Computed values

Nb-doped InGaZnO₄ (R3m, 25% of Zn sites substituted, 3.1×10²¹ cm⁻³) (crystal with Ga and Zn in separate layers, periodic array of neutral dopants, at the undoped r2SCAN lattice, no spin-orbit coupling) was studied in HSE06 on r²SCAN geometries (remark: not checked against measurements; the valence band edge is ill-defined), where its shift on doping of the fourth-lowest level into which the valence band edge splits (majority spin) equals -0.377 eV, its spectral weight of the fourth-lowest level into which the valence band edge splits (majority spin) equals 21 %, its shift on doping of the fifth-lowest level into which the valence band edge splits (majority spin) equals 6.356 eV and its spectral weight of the fifth-lowest level into which the valence band edge splits (majority spin) equals 12 %.